DFT results

VFePt₂ (space group No. 59), (100) facet, 8.6 Å film | r²SCAN (remark: doubtful) | surface energy per unit area 2.0 J/m²
ZrInSb₂ (space group No. 38), (010) facet, 4.0 Å film | r²SCAN | surface energy per unit area 0.8 J/m²
YbCuAs₂ (space group No. 129), (100) facet, 7.8 Å film | HSE06 (remark: doubtful: it includes the strain energy of another functional's geometry) | surface energy per unit area 0.8 J/m²
NiAg₈ (space group No. 139), (110) facet, 18.0 Å film | HSE06 (remark: doubtful: it includes the strain energy of another functional's geometry) | surface energy per unit area 0.8 J/m²
K₂YO₆I (space group No. 225), (110) facet, 8.7 Å film | PBEsol | surface energy per unit area 1.2 J/m²
MgAg8In2 (space group C2/m), (100) surface, 7.2 Å film | PBEsol | surface energy per unit area 1.0 J/m²
Rb₂LiTiCl₆ (space group No. 164), (101̄0) facet, 12.1 Å film | SOGGA (remark: doubtful: it includes the strain energy of another functional's geometry) | surface energy per unit area 0.1 J/m²
SrPd₂Sb (space group No. 62), (100) facet, 11.6 Å film | PBEsol | surface energy per unit area 1.1 J/m²